Calculated properties

At the HSE level, hexagonal Laves phase Mn2Co3Ge (P63/mmc) shows a magnetization M of 2.2 μB per atom.

According to HSE06+D3(BJ), HfTiVSe<sub>6</sub> (Cm, No. 8) (uniaxial strain ∥ [010]: +1.5%) has a computed VBM–CBM gap of 0.0 eV.

At the BEEF-vdW level, Sc<sub>5</sub>Co<sub>4</sub>Pd (P4/mmm, No. 123) shows an electronic density of states near the Fermi level (within about 0.2 eV) of 0.553 states/eV per atom.

At the SevenNet-l3i5 (machine-learned potential) level, Pb<sub>2</sub>CdO<sub>3</sub> (I4/mmm, No. 139) shows an average volume per atom of 18 Å^3/atom.

At the r²SCAN+D4 level, krypton (P6<sub>3</sub>/mmc, No. 194) shows an electron effective mass of 0.47 m_0. In the lab, Kr (solid, Fm-3m) shows an electron mass of 0.5 m_e (from Wannier series of methyl iodide impurity, impurity absorption spectra).

At the r²SCAN+rVV10 level, C6H18SSi2 (C2/c) (remark: doubtful) shows a hole eff. mass (directional harmonic avg.) of 3.696 m_0.

At the r²SCAN level, AgCuCl<sub>6</sub> (R-3, No. 148) (under 4.5 GPa pressure) shows a volume strain ε<sub>V</sub> of -11.37 %.

At the GGA-PBEsol level, ordered Cd<sub>0.625</sub>Hg<sub>0.375</sub>S<sub>0.875</sub>Te<sub>0.125</sub> (Cm, No. 8) shows a formation energy per atom of -0.4 eV per atom.

According to GGA-PBEsol, plutonium monosilicide (F-43m, No. 216) (remark: not the ground state) has a formation energy per atom of 0.7 eV per atom.

At the SCAN0 level, AgCu<sub>2</sub>SbS<sub>4</sub> (I-42m, No. 121) shows a computed VBM–CBM gap of 1.5 eV.

According to WC, lithium cesium tungstate (I-4, No. 82) has an average volume per atom of 22 Å^3/atom.

According to r²SCAN, Ta3Nb4Co6 (R-3m) (+0.75% biaxial strain in the (0001) plane) has a cell length a of 4.993 Å, a cell length c of 25.65 Å, a ρ<sub>calc</sub> of 11.41 g/cm^3, a ⟨d<sub>NN</sub>⟩ of 2.529 Å, a minimum first-shell distance around Co of 2.433 Å and a longest Co bond length in the first coordination shell of 3.014 Å.

At the MS-B86bl level, CoNi2Al (P4/mmm) (on the lattice of CoNi2Ga) shows an electronic density of states near the Fermi level (within about 0.2 eV) of 0.548 states/eV per atom, an average Fermi velocity of 2.962 10⁵ m/s, a DOS spin polarization near E<sub>F</sub> of -63.09 % and a largest on-site spin moment of 1.667 μ_B.

At the r²SCAN level, MnNi<sub>5</sub>Zn<sub>6</sub> (Immm, No. 71) shows a K<sub>0</sub> of 153 GPa.

According to r²SCAN-L, W<sub>2</sub>FePt<sub>9</sub> (P4/mmm, No. 123) (remark: doubtful) has an average volume per atom of 15 Å^3/atom.

According to r²SCAN, zinc tantalate (P4<sub>2</sub>/mnm, No. 136) ((100) in-plane biaxial strain of +1%) has a cell length c of 9.301 Å, a ρ<sub>calc</sub> of 8.315 g/cm^3, a ⟨d<sub>NN</sub>⟩ of 2.001 Å, a minimum first-shell distance around O of 1.985 Å, a longest O bond length in the first coordination shell of 2.147 Å and an ε<sub>zz</sub> (z normal to the (100) plane) of -1.222 %.